According to r2SCAN meta-GGA, MgScRh [P-62m] has an E_form of -0.62 eV/atom.

At the DFT-LDA level, Br2CaI2Sr [P-1, triclinic] (remark: doubtful: it includes the strain energy of another functional's geometry) shows an E_form of -2.19 eV/atom.

At the optB86b-vdW level, AlSe3Y [R3m, rhombohedral] shows an E_form of -1.28 eV/atom.

At the r2SCAN+SOC level, Au2Cu2SbSn [R3m, rhombohedral] shows an E_form of 0.07 eV/atom.

At the r2SCAN+D3(BJ)+SOC level, Cd2Cu2HgS5 [R3m, rhombohedral] shows an E_form of -0.43 eV/atom.

At the SevenNet-l3i5 (machine-learned potential) level, Sc4Pd3AuAg4 [Imm2] shows an E_form of -0.63 eV/atom.

According to DFT (PBEsol), In2NP [P3m1, trigonal] has an E_form of 0.06 eV/atom.

At the DFT (PBEsol) level, HgMgTe2 [Amm2, orthorhombic] shows an E_form of -0.43 eV/atom.